First-principles data

DFT-LDA predicts that rhombohedral BaPtZnGa (11-20) in R3m (thickness t = 8.8 Å) has a density of states within about 0.2 eV of the Fermi level of 0.640 states/eV per atom.

GGA-PBE predicts that monoclinic Hf2CuAl3 (010) in Cm (thickness t = 6.4 Å) has a density of states within about 0.2 eV of the Fermi level of 0.688 states/eV per atom.

GGA-PBE gives tetragonal Nb2Cr2CN in P4mm a density of states within about 0.2 eV of the Fermi level of 0.410 states/eV per atom.

GGA-PBE predicts that tetragonal Fe2CoPd (110) in P4/mmm (thickness t = 5.7 Å) has a density of states within about 0.2 eV of the Fermi level of 0.688 states/eV per atom and a largest spin moment on one atom of 2.981 μB.

GGA-PBE predicts that tetragonal WGeSi (110) in P4/mmm (thickness t = 4.6 Å) (remark: doubtful) has a density of states within about 0.2 eV of the Fermi level of 0.641 states/eV per atom.

optB88-vdW gives a 2D slab of monoclinic ZrSnSe4 in P2/m (1 layer thick) a density of states within about 0.2 eV of the Fermi level of 0.220 states/eV per atom.

AM05 gives epsilon-Ag3Sn (100) in Pmmn (thickness t = 7.2 Å) a density of states within about 0.2 eV of the Fermi level of 0.293 states/eV per atom.

GGA-PBEsol predicts that orthorhombic nickel monosilicide (100) in Pnma (thickness t = 7.6 Å) has a density of states within about 0.2 eV of the Fermi level of 0.556 states/eV per atom.